DFT results

MnFeCo (Cmcm) by DFT (r2SCAN) → ρ 7.68 g/cm³, energy above the convex hull of competing phases 128 meV atom⁻¹, cohesive energy E$_c$ 4.28 eV/atom, D(E$_F$) 0.57 per eV per atom
FeNi2Bi (C2/m) by r2SCAN+rVV10 → ΔE$_f$ -0.04 eV/atom
orthorhombic ordered Ta$_{0.5}$Nb$_{0.5}$WS$_4$ (No. 25) by the RPA on formation and cohesion (on r2SCAN's orbitals) → RPA atomization energy per atom 5.48 eV/atom, RPA energy of formation ΔE$_f$ -1.00 eV/atom
monoclinic HfNbSi$_2$ (No. 14) by DFT (r2SCAN) → calculated band gap 0.00 eV
triclinic WSbO$_5$ (No. 2) by r2SCAN+rVV10 → calculated direct band gap 0.71 eV
cubic CdTi$_2$Te$_4$ (No. 227) by DFT (r2SCAN) → atomic volume 29.9 Å3/atom
MnRu (Pm-3m), (110) surface by DFT (r2SCAN) → workfunction 4.38 eV
orthorhombic MgFeAg$_2$ (No. 51) by DFT (r2SCAN) → atomic volume 16.2 Å3/atom
monoclinic Cu$_2$RuO$_5$ (No. 9) by DFT (r2SCAN) → atomic volume 10.2 Å3/atom
monoclinic La$_2$Co$_2$S$_5$ (No. 14) by r2SCAN+rVV10 (remark: the magnetic order is undecided) → largest atomic magnetic moment 2.15 Bohr magnetons, J$_s$ 0.00 T, absolute value of the spin polarization at E$_F$ 0.00 %, energy advantage of parallel spin alignment over the best alternative arrangement -93 meV per magnetic atom
FeCoRhSbAs4 (P21/c) by r2SCAN+rVV10 → atomic volume 17.7 Å3/atom
BeSe (P63/mmc) by diffusion Monte Carlo on cohesion (with LDA's fixed nodes, against r2SCAN) → ΔE$_{coh}$ (DMC − DFT) -0.18 eV/atom